DFT results

formula	system	method	remark	¹⁷O C_Q [MHz]
amorphous InGaZnO4 (cooled at 270 K/ps)	O atom (bonded to 2 In and 2 Zn; 3.73 Å from the defect) at an O vacancy holding two H (charge +2; as one H on metal and a hydroxyl; the missing O was bonded to 2 In and 1 Ga; nearest metals Ga at 1.8 Å, In at 2.4 Å, Zn at 2.9 Å, In at 3.0 Å and In at 3.7 Å)	HSE06 on r²SCAN geometries	such values missed their lab check; a learned potential made the glass	5.51